double perovskite NbAlSr2O6, +2.4% uniaxial strain along [111] by GLLB-SC (remark: doubtful: the result may have an error that comes from the set-up or the analysis) => hole effective mass m_h* harmonically averaged over directions 1.441 m0
Bi5InSr2 (I4/mmm), started as I4/mmm by r2SCAN meta-GGA => length of lattice vector a 7.142 Å, c 9.991 Å, calculated density 8.699 g/cm3, mean nearest-neighbor separation 3.552 Å, minimum nearest-neighbour distance for Bi 3.552 Å
Co2V3 (P4/mmm) by PET-OMat-S (machine-learned potential) => G_VRH 59.21 GPa, E_Hill 160.9 GPa, elastic stiffness coefficient c11 244.1 GPa, elastic stiffness coefficient c12 162.3 GPa, elastic stiffness coefficient c13 163.8 GPa, elastic stiffness coefficient c33 239.2 GPa
Rh2USi2 (P4/nmm) by DFT (PBEsol) => calculated density 10.45 g/cm3, mean nearest-neighbor separation 2.502 Å, length of lattice vector a 4.034 Å, c 9.768 Å, d_avg (Rh site to first-shell neighbours) 2.381 Å
SnCdTeSe (P4/mmm), at 2 GPa by OFR2 => calculated band-gap energy 0.00 eV
CdCuAgSiS4 (I-4) by DFT (PBEsol) => calculated band-gap energy 0.89 eV
Cr3Hf2Ta3C8 (P2/m), +4.5% uniaxial strain along [001], other dimensions held by HSE06 hybrid DFT => total magnetic moment per atom 0.47 μB per atom
ramsdellite-type TiO2, -2.4% uniaxial strain along [001] by r2SCAN meta-GGA => calculated band-gap energy 2.91 eV [experiment: unstrained TiO2 (anatase, I41/amd): band gap 3.2 eV (bulk value)]